DFT results

## isolated slab with 2 metal-atom layers built from bulk antipolar Pbca Hf₀.₅Zr₀.₅O₂ in the (100) orientation, bare slab with cations ordered in alternating Hf and Zr planes, Miller indices for a 10.0 × 5.2 × 5.1 Å cell
one-shot HSE06 on r²SCAN+rVV10 orbitals and geometries results
remark: this method missed its lab check; the k-mesh can miss a band edge
ionization energy from the bulk VBM averaged over both surfaces: 8.15 eV

## a free-standing (110) film of 8 cation layers cut from cubic (Fm-3m) ZrO2, bare
one-shot HSE06 on r²SCAN+rVV10 orbitals and geometries results
remark: not checked against measurements; the film left that phase as it relaxed, and what it became depends on the search; the k-mesh can miss a band edge
mean ionization potential (IP) of the top and bottom surfaces: 6.29 eV
average electron affinity (EA) of the top and bottom surfaces: 1.42 eV
calculated VBM–CBM gap (counting any surface states): 4.9 eV

## a free-standing (100) film of 6 cation layers cut from antipolar orthorhombic (Pbca) HfO2, indexed on a 10.0 × 5.2 × 5.0 Å cell, with 2 × (O replaced by 2 F) on each face per 26 Å² cell
r²SCAN+rVV10 results
remark: not checked against measurements; the k-mesh can miss a band edge
mean ionization potential (IP) of the top and bottom surfaces: 7.58 eV
average electron affinity (EA) of the top and bottom surfaces: 2.95 eV
calculated VBM–CBM gap (counting any surface states): 4.6 eV